Computed values

* adsorbed Mo atom on O-covered Mo(321) (O coverage 16.2 nm⁻²), 1.11 nm² of surface per periodic cell: optB88-vdW//rev-vdW-DF2 (remark: the same calculation in rev-vdW-DF2 missed its lab check on clean surfaces) E_f vs. bulk Mo 1.06 eV, adsorption energy relative to that on the clean surface (positive = destabilized) 0.56 eV
* missing O atom near the interface of a GeO2 film on Ge(110), 4.4 Å into a-GeO2 from interface 1, 2 Ge neighbors, E_F = E_VBM(Ge), O2 molecule reference: HISS (remark: one site in one model; not checked against measurements) formation energy for a defect charge of +2 4.07 eV, formation energy for a defect charge of +1 4.28 eV, formation energy for a defect charge of 0 3.30 eV
* SiCl2F(ads) on CoSi2(110) with Co/Si termination: r²SCAN+rVV10//rev-vdW-DF2 (remark: the same calculation in rev-vdW-DF2 missed its lab check) formation energy with HF(g), SiH4(g), HCl(g) and H2(g) as reference species -4.12 eV
* Al(CH3CH(CH2)CH3)3I adsorbed on Al/Cu-terminated θ-CuAl2(101): RPBE//rev-vdW-DF2 (remark: the same calculation in rev-vdW-DF2 missed its lab check) formation energy w.r.t. Al(s) + CH4(g) + HI(g) + H2(g) 8.87 eV
* a-In-Ga-Zn-O (In:Ga:Zn = 1:4:1) containing an O_i defect, site that relaxes to a peroxide ion in charge state 0, with one O bonded to Ga at 1.94 Å and In at 2.22 Å and the second O to two Ga at 1.93 and 2.27 Å, E_F = E_CBM, μ referenced to ½O2: HSE06 (relaxed in HSE06) (remark: a learned potential made the glass; not checked against measurements, and a related check on crystals missed; one site in one model) energy of formation for charge state 0 1.24 eV, energy of formation for charge state -2 -2.15 eV
* adsorbed CHCHCCH(O)CH2CHCC on Rh(100): optB88-vdW//rev-vdW-DF2 (remark: the same calculation in rev-vdW-DF2 missed its lab check) ΔE_f (vs. CH4(g), H2O(g), H2(g)) 7.82 eV
* CCHCHCCHC(ads) on RuAl(110) with Al/Ru termination: RPBE//rev-vdW-DF2 (remark: the same calculation in rev-vdW-DF2 missed its lab check) E_f (vs. CH4(g), H2(g)) 8.56 eV
* a-In-Ga-Zn-O (In:Ga:Zn = 2:1:3) containing an H_i defect, mean over 4 sites with 1 In + 1 Ga + 1 Zn around the hydroxyl's O, Fermi level at the conduction band minimum, against ½H2: hybrid DFT (HSE06) (remark: a learned potential made the glass; not checked against measurements) energy of formation for charge state +1 -0.60 eV
* CH3CHCH adsorbed on Al-terminated D023-ZrAl3(110): r²SCAN+rVV10//rev-vdW-DF2 (remark: the same calculation in rev-vdW-DF2 missed its lab check) E_f (vs. CH4(g), H2(g)) 2.54 eV
* atomic C coadsorbed with 5.5 preadsorbed O atoms per nm² on Ir(211), 1.09 nm² of surface per periodic cell: rev-vdW-DF2 (remark: this method missed its lab check on clean surfaces) E_f (vs. CH4(g), H2(g)) 1.46 eV, adsorption energy relative to that on the clean surface (positive = destabilized) 0.19 eV
* Al vacancy near the interface of pseudomorphic Al0.5Ga0.5N on GaN(0001), 4.1 Å into the Al0.5Ga0.5N from interface 1, the Ga face, (0001), of GaN against Al0.5Ga0.5N, at a site bonded to 4 N, Fermi level at the VBM of GaN, against fcc Al: hybrid DFT (HSE06) (remark: one site in one model; the defect moves or rebonds away from this site; not converged with the cell's size; a hybrid's energy for a metal is a doubtful reference; not checked against measurements) formation energy for a defect charge of +4 7.02 eV, formation energy for a defect charge of +3 7.08 eV
* CH3C(CH3)NCH adsorbed on Al-terminated NiAl(100): rev-vdW-DF2 (remark: this method missed its lab check) ΔE_f (vs. CH4(g), NH3(g), H2(g)) 2.65 eV
* substitutional nitrogen impurity (N_O) in an amorphous oxide of Ga and Zn in the atomic ratio 5:1, O site with O–Ga bonds of 1.84, 1.88 and 1.90 Å before defect formation, ε_F at the CBM, μ = ½E(N2) and ½E(O2): HISS (remark: a learned potential made the glass; not checked against measurements, and a related check on crystals missed; one site in one model) energy of formation for charge state +1 7.28 eV, energy of formation for charge state -1 2.77 eV
* C on Si's site near the interface of SiO2 on the polar faces of 4H-SiC, 0.9 Å into the amorphous SiO2 from interface 2, the C face, (000-1), of 4H-SiC against SiO2, at a site bonded to 1 C + 3 O, Fermi level at the VBM of 4H-SiC, against graphite and Si: hybrid DFT (HSE06) (remark: one site in one model; not checked against measurements) formation energy for a defect charge of 0 4.94 eV, formation energy for a defect charge of -1 10.05 eV, formation energy for a defect charge of -2 13.89 eV
* amorphous indium zinc oxide (In:Zn = 1:3 in atomic ratio) with interstitial fluorine, site where it relaxes to a fluoride ion in charge state -1, F coordinated to two Zn atoms at 2.03 and 2.05 Å, E_F at the CBM, relative to ½F2: hybrid DFT (HSE06) (remark: a learned potential made the glass; not checked against measurements; one site in one model) energy of formation for charge state -1 -2.84 eV
* Co(tmeda) adsorbed on Al/Co-terminated CoAl(110) precovered with 5.5 AlCl per nm², 0.91 nm² cell, tmeda: tetramethylethylenediamine: rev-vdW-DF2 (remark: this method missed its lab check on clean surfaces; an adsorbed state may be short-lived) formation energy w.r.t. Co(s) + CH4(g) + NH3(g) + H2(g) 5.22 eV
* near-interface Al vacancy in Al2O3/Al0.25Ga0.75N(0001), 3.4 Å into the Al0.25Ga0.75N from interface 1, the Ga face, (0001), of Al0.25Ga0.75N against Al2O3, at a site bonded to 4 N, Fermi level at the VBM of Al0.25Ga0.75N, against fcc Al: HISS (remark: one site in one model; a hybrid's energy for a metal is a doubtful reference; not checked against measurements) formation energy for a defect charge of 0 9.69 eV, formation energy for a defect charge of -1 11.53 eV, formation energy for a defect charge of -2 13.90 eV, formation energy for a defect charge of -3 16.90 eV
* interstitial H near the interfaces of the Si(001)/SiO2/Hf0.5Zr0.5O2 stack, 0.3 Å into the amorphous SiO2 from interface 4, the lower (001) face of Si against SiO2, bonded to 1 O at charge +1, bonded to 1 Si at charge -1, Fermi level at the VBM of Si, against H2 molecules: DFT (r2SCAN) (remark: one site in one model; its depth differs with its charge; not checked against measurements) formation energy for a defect charge of +1 0.68 eV
* Ti(N(CH3)2)3 adsorbed on Si/Ti-terminated Ti5Si3(0001): r²SCAN+rVV10//rev-vdW-DF2 (remark: the same calculation in rev-vdW-DF2 missed its lab check; run without spin, with rev-vdW-DF2's change with spin added; the program warned about an electronic state) formation energy w.r.t. Ti(s) + CH4(g) + NH3(g) + H2(g) 1.52 eV
* atomically adsorbed hydrogen on F-covered Mo3Si(110) (Si-terminated, initial F coverage 17.7 per nm²), 1.35 nm² of surface per periodic cell: RPBE//rev-vdW-DF2 (remark: the same calculation in rev-vdW-DF2 missed its lab check on clean surfaces; the surface itself rearranges) ΔE_form, H2(g) reference 0.24 eV, adsorption energy relative to that on the clean surface (positive = destabilized) 0.17 eV
* N interstitial near the SiO2/Si3N4 interface, distance to interface 1 = 1.2 Å, in a-SiO2, CN(N) = 1 at q = +3, CN(Si) = 3 at q = -3, E_F - E_VBM(a-Si3N4) = 0, μ referenced to N2 molecules: HISS (remark: one site in one model; its rebonding leaves an atom further out short of a bond; not converged with the cell's size; not checked against measurements) formation energy for a defect charge of +3 1.62 eV, formation energy for a defect charge of +2 0.97 eV
* SiH2CH3 adsorbed on the N(CH3)2-precovered Si-terminated TaSi2(10-12) surface (3.9 N(CH3)2/nm²), 1.53 nm² of surface per periodic cell: RPBE//rev-vdW-DF2 (remark: the same calculation in rev-vdW-DF2 missed its lab check on clean surfaces; the surface itself rearranges) ΔE_f (vs. CH4(g), SiH4(g), H2(g)) 0.58 eV, adsorption energy relative to that on the clean surface (positive = destabilized) 0.62 eV
* H_O in a-SnZnO (Sn:Zn = 2:1), mean across sites, E_F at CBM, reservoirs ½O2 and ½H2: DD-PBE0 (remark: a learned potential made the glass; not checked against measurements; some of its traps are shallow in r2SCAN, and may ionise in a larger cell; at some sites another trap is over 1 eV lower) energy of formation for charge state -1 3.94 eV
* Ga replacing Si near the amorphous SiO2/amorphous InGaZnO4 interface (structural model 2), 2.8 Å into the amorphous SiO2 from interface 1, at a site bonded to 4 O, Fermi level at the VBM of amorphous InGaZnO4, against α-Ga and Si: hybrid DFT (HSE06) (remark: one site in one model; a hybrid's energy for a metal is a doubtful reference; not checked against measurements) formation energy for a defect charge of +1 5.23 eV, formation energy for a defect charge of 0 6.02 eV, formation energy for a defect charge of -1 6.67 eV
* Ti(N(CH3)2)3Cp adsorbed on Si-terminated C54-TiSi2(111) precovered with 7.7 CH3 per nm², 1.82 nm² cell: optB88-vdW//rev-vdW-DF2 (remark: the same calculation in rev-vdW-DF2 missed its lab check on clean surfaces) E_form vs. Ti(N(CH3)2)3Cp(g) -0.90 eV
* Ni(cyclo[C(CHCH3)CHCHCHCH]) adsorbed on Al-terminated Ni2Al3(10-11): optB88-vdW//rev-vdW-DF2 (remark: the same calculation in rev-vdW-DF2 missed its lab check) formation energy, ΔE_form, using solid Ni, CH4 gas and H2 gas as references 4.69 eV
* an interstitial O2 molecule in amorphous In-Ga-Zn oxide (In:Ga:Zn = 2:1:2), at a site beside a void where it rests at charge 0 as a triplet O2 molecule, with O bonded to no metal, and O bonded to no metal, Fermi level at the conduction band minimum, against O2 gas: DFT (r2SCAN) (remark: a learned potential made the glass; not checked against measurements, and a related check on crystals missed; without dispersion; one site in one model; includes a lasting rearrangement of the glass) energy of formation for charge state 0 0.82 eV
* CH2 adsorbed on Ru(0001) precovered with 5.9 Cl per nm², 1.02 nm² cell: r²SCAN+rVV10//rev-vdW-DF2 (remark: the same calculation in rev-vdW-DF2 missed its lab check on clean surfaces) E_f (vs. CH4(g), H2(g)) 0.73 eV, adsorption energy relative to that on the clean surface (positive = destabilized) 0.36 eV